DFT results

[HSEsol] CrCu8 (I4/mmm), (001) surface, 7.3 Å film: density of states within about 0.2 eV of the Fermi level = 0.265 states/eV per atom, spin polarisation near the Fermi level = -3.10 %, largest spin moment on one atom = 4.111 μB
[hybrid DFT (HSE06)] orthorhombic SrLaAgSeTe2 (Cmcm), As_Se defect, 1 of 6 replaced: calculated widest gap near the Fermi level = 1.408 eV, calculated gap between filled and empty levels = 0.000 eV
[HISS] beta-U2N3: largest spin moment on one atom = 1.322 μB
[DFT (r2SCAN)] CaCrNiAs2 (I-4m2), Cu substituting for Cr, 1 in 5 (remark: doubtful): substitution energy = 0.74 eV
[r²SCAN+SOC] monoclinic Ag5Al7 (Pm), Au_Ag defect (site 4 of 5), 1 of 10 replaced: substitution energy = -0.72 eV
[hybrid DFT (HSE06)] tetragonal ordered YTe0.5Se0.5(110) surface (P4mm), 5.8 Å slab: calculated band gap = 0.00 eV
[DFT (r2SCAN)] Pt9CuSn2 (P4/mmm), neutral O interstitial, 24-atom cell, from the pure elements: formation energy = 1.51 eV
[DFT (LDA)] MoSi (P4/nmm): density of states within about 0.4 eV of the Fermi level = 0.372 states/eV per atom
[hybrid DFT (HSE06)] BaAg4Sb2 (P42/mnm), (001) surface, 11.2 Å film: density of states within about 0.2 eV of the Fermi level = 0.199 states/eV per atom
[DFT (r2SCAN)] MgTiIrPt (I-4m2), (100) surface, 4.1 Å film: surface energy = 1.83 J/m2
[r²SCAN+SOC] Pd2AuBi4 (R-3m), (10-11) surface, 7.8 Å film: density of states within about 0.2 eV of the Fermi level = 0.314 states/eV per atom
[r²SCAN+SOC] orthorhombic HfTi2N(100) surface (Cmmm), 9.1 Å slab: surface energy = 2.06 J/m2
[PET-OMat-S (machine-learned potential)] rhombohedral SrZn3Sb3 (R-3), Zn_Sb⁰ defect, 28 atoms per supercell, pure elements as reference: formation energy = 0.90 eV
[PBEsol+D3(BJ)] monoclinic MgSb2F8 (C2/m) (remark: doubtful: it includes the strain energy of another functional's geometry): formation energy = -2.63 eV/atom
[hybrid DFT (HSE06)] rhombohedral ordered Cd0.6Zn0.4Se0.4Te0.6 (R3m): calculated smallest direct gap = 1.197 eV
[DFT-PBEsol] tetragonal BaCuSeF(100) surface (P4/nmm), 6.2 Å slab: electron affinity = 2.31 eV
[hybrid DFT (HSE06)] orthorhombic Sc5Fe2Cu (Fmmm), Sc_Cu⁰ defect, 32 atoms per supercell, pure elements as reference (remark: doubtful: it includes the strain energy of another functional's geometry): formation energy = -6.76 eV
[r²SCAN+SOC] cubic ordered In0.75Ga0.25Bi (P-43m): density of states within about 0.4 eV of the Fermi level = 0.396 states/eV per atom
[DFT (r2SCAN)] monoclinic CoPS(010) surface (P2_1/c), 10.7 Å slab: surface energy = 1.55 J/m2
[hybrid DFT (HSE06)] triclinic IrIn6Se2S (P1): density of states within about 0.4 eV of the Fermi level = 0.173 states/eV per atom
[HSE06+D3] monoclinic ordered Sb2S0.5Se1.5Te (Cm), V_Se⁰ defect (site 3 of 3), supercell size: 30 atoms (remark: doubtful: the cells may differ in a second way, such as a distortion that only some of them made, so their differences needn't come from the stated change): calculated widest gap near the Fermi level = 0.525 eV, calculated gap between filled and empty levels = 0.525 eV
[DFT (r2SCAN)] monoclinic ordered CdSe0.25Te0.75 (Pc), V_Cd⁰ defect (site 1 of 4), supercell size: 32 atoms (remark: doubtful: the moment doesn't fit the electron count, so bands are partly filled on this k-mesh): net spin moment of the cell = 0.552 μB, largest spin moment on one atom = 0.075 μB
[DFT (r2SCAN)] rhombohedral Ba2LaRuO6 (R-3), Co_i⁰ defect, supercell size: 30 atoms (remark: not the ground state): net spin moment of the cell = 8 μB, largest spin moment on one atom = 1.554 μB
[SCAN0] Zn5S2SeTe2 (Cm), neutral S vacancy (site 1 of 2), 30-atom cell: calculated widest gap near the Fermi level = 3.184 eV, calculated gap between filled and empty levels = 3.184 eV
[PBEsol+D3(BJ)] monoclinic ordered Sn0.75Ge0.25O2 (Cm), O_i⁰ defect, 36 atoms per supercell, pure elements as reference (remark: doubtful: it includes the strain energy of another functional's geometry): formation energy = 1.37 eV
[DFT (r2SCAN)] cubic RuRh7 (Fm-3m), V_Ru⁰ defect, supercell size: 32 atoms: mean outward shift of the defect site's first shell of neighbours = -0.003 Å, largest shift of a host atom = 0.003 Å
[DFT-PBEsol] orthorhombic RaMg2S3(010) surface (Immm), 5.2 Å slab: electron affinity = 2.50 eV
[r²SCAN+rVV10] tetragonal CsAgBr2 (P4/nmm): calculated smallest direct gap = 2.808 eV
[PBEsol+DMFT] double perovskite MgLa2GeO6, Cu_Ge defect, 1 of 4 replaced: largest lasting moment of a d shell in the paramagnet = 0.534 μB, largest instantaneous moment of a d shell = 1.016 μB
[r²SCAN+rVV10] YAl (Pm-3m), (110) surface, 12.6 Å film: density of states within about 0.2 eV of the Fermi level = 0.471 states/eV per atom
[PET-MAD-S 1.6 (machine-learned potential)] Ra2CaWO6 (Fm-3m), (110) surface, 12.0 Å film: surface energy = 1.06 J/m2
[hybrid DFT (HSE06)] tetragonal LaNiCuSi2(100) surface (I-4m2), 6.1 Å slab: calculated band gap = 0.00 eV